Calculated properties

Formula & Space group & System & Functional & Result \\
\hline
tungsten dioxydibromide & Pmma & uniaxial [100] strain of +0.5% & rev-vdW-DF2 & a-axis lattice constant 7.582 Å; b lattice parameter 8.548 Å; unit-cell parameter c 3.869 Å; crystal density 4.974 g/cm^3; mean distance to the closest neighbouring atom 2.088 Å; minimum distance from O to its nearest neighbors 1.790 Å \\
Sc$_{4}$Y$_{3}$N$_{7}$ & C2/m & (001) biaxial strain, ε = -2.4% & DFT (PBE) & a-axis lattice constant 10.75 Å; b lattice parameter 3.234 Å; unit-cell parameter c 10.10 Å; crystal density 5.179 g/cm^3; mean distance to the closest neighbouring atom 2.264 Å; minimum distance from Y to its nearest neighbors 2.334 Å \\
In2GaAlO6 & R3, #146 & [1-100] axis strained uniaxially by -2.25% & DFT (PBEsol) & a-axis lattice constant 5.133 Å; unit-cell parameter c 13.68 Å; crystal density 6.639 g/cm^3; mean distance to the closest neighbouring atom 1.948 Å; minimum distance from Ga to its nearest neighbors 1.929 Å; first-shell Ga bond distance (max.) 2.116 Å \\
ZnMg$_{2}$O$_{3}$ & P-3m1 & - & DFT (r2SCAN) & a-axis lattice constant 2.991 Å; unit-cell parameter c 7.306 Å; crystal density 4.751 g/cm^3; mean distance to the closest neighbouring atom 2.104 Å; minimum distance from O to its nearest neighbors 2.095 Å; first-shell O bond distance (max.) 2.135 Å \\